Simulation summary

F on O's site in amorphous In-Ga-Zn oxide (In:Ga:Zn = 1:1:2), at an O site originally bonded to Ga at 1.86 Å, Ga at 1.88 Å, Zn at 1.99 Å by HSE (remark: a learned potential made the glass; not checked against measurements; one site in one model) => reaction energy ΔE for V_O (charge 0) + ½F2 → filled site (charge +1) with E_F at the conduction band minimum (negative if favourable) -4.44 eV, reaction energy ΔE for V_O (charge +2) + ½F2 → filled site (charge +1) with E_F at the conduction band minimum (negative if favourable) -5.12 eV
substitutional N at the O site in amorphous Ga2O3, O site with O–Ga bonds of 1.86, 1.90 and 1.92 Å before defect formation, ε_F at the CBM, μ = ½E(N2) and ½E(O2) by DD-PBE0 (remark: a learned potential made the glass; not checked against measurements, and a related check on crystals missed; a single hole may be bound too weakly; one site in one model) => energy required to form the defect in charge state 0 4.93 eV
4-layer stack of H-MoTe2 in AbA BaB AcA CaC stacking, stacking sequence read from the bottom up, capital letters denote anions by DFT-LDA (remark: not checked against measurements) => vertical distance between the adjacent surface atomic planes of layers 1 and 2, counted from the bottom 3.283 angstrom, vertical distance between the adjacent surface atomic planes of layers 2 and 3, counted from the bottom 3.344 angstrom, vertical distance between the adjacent surface atomic planes of layers 3 and 4, counted from the bottom 3.282 angstrom
amorphous oxide with a metal composition of In:Ga:Zn = 1:4:1, Ga atom (bonded to 4 O; to 5 O without the defect; 2.12 Å from the defect) at an O vacancy (charge 0; the missing O was bonded to 3 Ga; nearest metals Ga at 1.4 Å, Ga at 1.6 Å, Ga at 2.1 Å, Ga at 2.8 Å and Ga at 3.4 Å) by HSE06 on r2SCAN geometries (remark: such values missed their lab check; a learned potential made the glass) => ⁷¹Ga NMR quadrupolar coupling parameter C_Q -23.4 MHz
HI* dissociation into H* and I* on O-covered Mo(110) (10.7 O atoms nm⁻²), slab cell with a surface area of 1.12 nm² by harmonic transition-state theory on rev-vdW-DF2 (remark: this method missed its lab check on clean surfaces' barriers; the layer rearranges into a lower form than its reference; the layer has a lower arrangement that the search missed; the saddle is mainly another motion than the bond's breaking) => log10 of the reverse rate coefficient in s⁻¹ per surface site at 300 °C, for unit coverages of the reacting species -3.9
amorphous InGaZnO4 surface with an OH density of 6.9 nm⁻², etch step *In + *OH + HF(g) + HF(g) → *In-F + HF(g) + H2O(g) (HF turning OH into H2O, with a second HF as the proton's relay, with its F going to In), 1.16 nm² slab cell by rev-vdW-DF2//r2SCAN+rVV10 (remark: not checked against measurements; a higher saddle may lie on the way; one patch of a glass that a learned potential made; the saddle covers only a later part of the step; the surface is metastable, as it has a lower form) => forward activation energy, relative to the initial state (IS) 0.12 eV, transition state energy with respect to the separated reactants -1.73 eV, overall barrier including desorption (largest rise from any state to a later one) 1.39 eV
single Cu adatom on Ru(0001) with 0.25 ML Cr substituted into the top layer by transition-state theory on PBEsol (remark: not checked against measurements; the added element's arrangement is assumed; only a scale, as the barrier is under 3 kT) => hop frequency per pathway in the easiest direction at 400 °C 1.5e+11 s⁻¹
cubic diamond (C), substitutional S paired with substitutional N, q = +1, C3v by RPBE at r2SCAN's lattice => ⟨d(N–C)⟩ over 3 C neighbors of the defect N 1.448 angstrom, ⟨d(S–C)⟩ over 3 C neighbors of the defect S 1.680 angstrom
Mg_Mo in free-standing monolayer 2H-MoS2 by HSE (remark: such sites, shapes and spins missed their lab check) => total magnetic moment (spin only) in charge state +1 1 μ_B, d_min(Mg–S) in charge state +1 2.51 angstrom, Bader net charge on magnesium in charge state +1 1.67 e, d_min(Mg–S) in charge state 0 2.49 angstrom, Bader net charge on magnesium in charge state 0 1.68 e, d_min(Mg–S) in charge state -1 2.50 angstrom
H loss from CHNH2* to give CHNH* and H* on the N-terminated (10-11) facet of epsilon-TaN by optB88-vdW//rev-vdW-DF2 (remark: not checked against measurements) => reaction energy with each species adsorbed separately -1.36 eV
P–O bond cleavage in PO(OH)2-OSi(OH)3 (a cluster model of phosphosilicate glass) by OH⁻ in aqueous solution, microsolvated by 3 additional H2O, c(etchant) = 1 mol/L, direct path without an adduct by r2SCAN-D4/SMD//B3LYP-D4 (remark: this method missed its lab check) => ΔG‡(25 °C, largest rise from reactants or any earlier minimum) 122.7 kJ mol⁻¹, log10(k_Eyring/s⁻¹) per bond at 25 °C with 1 mol/L etchant -8.7
amorphous oxide with a metal composition of In:Ga:Zn = 4:2:3, O atom (bonded to 3 In and 1 Zn; 3.00 Å from the defect) at an O vacancy (charge +2; the missing O was bonded to 2 In and 1 Ga; nearest metals In at 2.3 Å, In at 2.3 Å, Ga at 2.4 Å, Zn at 2.6 Å and Zn at 3.4 Å) by r²SCAN (remark: not checked against measurements; a learned potential made the glass; without the cell's charged background, about 0.2 eV higher per unit of positive charge; with the core hole its sign may differ) => ΔE_B(O 1s, initial state) with respect to the pristine-film O average -0.01 eV, initial-state chemical shift of the O 1s XPS binding energy from the same atom's defect-free value 0.29 eV
germanium (100) surface in the 2×1 reconstruction with one hydrogen atom bonded to each dimer atom, C atom (in C3H9Si; bonded to 3 H and Si; one of 3 alike) of the adsorbed product of the step Ge-H* + SiMe3(NMe2) → Ge-SiMe3* + HNMe2, areal coverage of 0.78 per square nanometer by r2SCAN ΔSCF on r2SCAN+rVV10 geometries (remark: not checked against measurements; the product may have lower forms) => C 1s core-level shift (CLS) from the C site with 3 H and one Si as nearest neighbors in an isolated DMATMS molecule -0.88 eV, initial-state C 1s binding-energy shift vs. C bound to 3 H and Si in gas-phase (dimethylamino)trimethylsilane (DMATMS) 0.64 eV, C 1s XPS shift, final-state part (ref. C bonded to 3 H and 1 Si in SiMe3(NMe2) gas) -1.52 eV
the gas-phase dissociation As(NMe2)2 → As(NMe2) + NMe2 by r2SCAN-D4//ωB97X-D3(BJ) (remark: not checked against measurements; a ground state's spin is unsure) => D_0 2.17 eV
commensurately strained Al0.25Ga0.75As on (001) GaAs, As atom (bonded to 4 Ga at 2.45 to 2.46 Å; 0.7 Å into the GaAs from the interface) in a stack by HSE06 ΔSCF (remark: atoms' shifts narrowly missed their lab check; one small model of the interface; the alloy is an ordered stand-in) => ΔBE(As 3d) vs. the GaAs interior mean 0.01 eV
Si(111), with one H on each top Si atom, band of the antisymmetric Mo-O stretch of O bonded to Mo (one mode per cell) at the reacting site after the step Si-H* + MoO2Cl2 → Si-MoO2Cl* + HCl, 1.2 nm² cell by GGA-PBEsol (remark: the product may have lower forms) => mean bond distance of the stretching bonds 1.690 angstrom
CHCHCHCHCHCH2CHC adsorbed on Al-terminated θ-CuAl2(001) by r2SCAN+rVV10//rev-vdW-DF2 (remark: the same calculation in rev-vdW-DF2 missed its lab check) => formation energy (reference species: CH4(g), H2(g)) 9.22 eV
wz-ZnO with a cation-site Cd concentration of 4.17%, relaxed lattice parameters and positions (zero stress), one Zn46Cd2O48 SQS, no configurational averaging by r2SCAN+rVV10 (remark: this method missed its lab check) => ordinary component of the high-frequency dielectric tensor, E ⊥ c 4.49, out-of-plane optical dielectric constant (parallel to c) 4.55
pyridine adsorbed on hydroxylated hexagonal La2O3(0001), with 10.0 OH per nm², molecular adsorption, coverage 0.83 nm⁻² by ωB97M-V//r2SCAN+rVV10 (remark: not checked against measurements; one of several forms of this termination; the surface is metastable, as it has a lower form) => adsorption energy, defined as E(adsorbate/surface) − E(surface) − E(free adsorbate) -0.74 eV
polar o-ZrO2 co-doped on the cation sublattice with Al (12.5%) and Ta (12.5%), stress-free, one Zr24Al4Ta4O64 SQS, monodomain, 1 = long axis, 3 = polarization direction with fluorite as the nonpolar reference by DFT-LDA (remark: not checked against measurements; uncertain, as one strain is very soft) => d33 piezoelectric coefficient -2.1 pm/V, d31 piezoelectric coefficient -4.8 pm/V, d32 piezoelectric coefficient -2.2 pm/V, d15 piezoelectric coefficient -2.5 pm/V, d24 piezoelectric coefficient 20.7 pm/V
gas-phase DI process e⁻ + GeCl2(NH2)2 → 2e⁻ + GeCl2(NH2)⁺ + NH2 by B2GP-PLYP-D3(BJ)//ωB97X-D3(BJ) (remark: not checked against measurements) => thermochemical onset at 0 K 11.25 eV
gas-phase dissociative electron attachment e⁻ + Ru(acac)2(CO) → Ru(acac)(CO) + acac⁻, acac: acetylacetonato by PBE0-D3(BJ)//ωB97X-D3(BJ) (remark: not checked against measurements) => thermochemical onset at 0 K 1.04 eV
perovskite SrHfO3 with 2 N for O and 1 O vacancy in 8 formula units, lowest arrangement found, stress-free, space group P1 by r2SCAN+rVV10 (remark: not checked against measurements) => effective number of nearest neighbors around Hf 5.7, maximum displacement of hafnium atoms from their ideal sites 0.15 angstrom, maximum displacement of oxygen atoms from their ideal sites 0.55 angstrom, maximum displacement of nitrogen atoms from their ideal sites 0.44 angstrom
SiO2(0001) (α-quartz, 9.7 geminal silanols/nm²), intact adsorbed InMe3, areal coverage of 0.70 per square nanometer by r2SCAN on r2SCAN+rVV10 geometries => vacuum level (VL) shift due to the adsorbate, referenced to the adsorbate-free surface 0.01 eV